Simulation summary

(101) surface of α-cristobalite SiO2 with a single-silanol density of 4.9 nm⁻², O atom (in C4H10AlO4; bonded to 2 O) of the adsorbed product of the step O-AlMe(OiPr)* + O3 → O-Al(OiPr)(OOOMe)* (earlier: AlMe2(OiPr) monomer binds at O-H and loses Me as CH4), 0.61 nm⁻² coverage by r²SCAN on r²SCAN+rVV10 geometries (remark: the product may have lower forms) → Bader charge of O (ground state) -0.06 e
vacuum-separated ZrO2 (111) slab containing 5 cation planes and constructed from the non-centrosymmetric orthorhombic structure (space group Pca2_1), polar axis along c, 4 H2O adsorbed on each surface and 1 H⁺ transferred from the positive to the negative surface per 46 Å² cell by r²SCAN on r²SCAN+rVV10 geometries (remark: not checked against measurements) → surface energy (mean of both faces, relative to the crystal and free H2O at 0 K) -0.3 J/m², energy relative to the bulk monoclinic (P21/c) phase and free H2O at 0 K -46.6 meV per cation, energy of the crystal that it was cut from relative to the bulk monoclinic (P21/c) phase 50.0 meV per cation, energy change from the bare film (per cell, taking up H2O, negative if favorable) -9.634 eV
elemental silicon, carbon-gallium pair (C_i–Ga_Si), μ_tot(q = +1) = 0 μB, μ_tot(q = 0) = 1 μB, q = +1 in a metastable atomic configuration by HSE06 (remark: one charge would lose its carrier to a band; such values missed their lab check) → relaxation energy (charge +1, from the geometry of charge 0) 0.05 eV, Huang Rhys factor (charge +1, from the geometry of charge 0) 2.2, effective phonon energy (charge +1, along the +1/0 configuration coordinate) 24 meV, relaxation energy (charge 0, from the geometry of charge +1) 0.06 eV, Huang Rhys factor (charge 0, from the geometry of charge +1) 2.3, effective phonon energy (charge 0, along the +1/0 configuration coordinate) 25 meV
P substituting for one Al atom at a depth of 4.7 Å in Al-terminated θ-CuAl2(001) by BEEF-vdW on rescaled rev-vdW-DF2 geometries (remark: the same calculation in rev-vdW-DF2 missed its lab check on pure metals) → substitution energy (P taken from gaseous PH3 minus 3/2 H2, Al returned to solid Al) 0.51 eV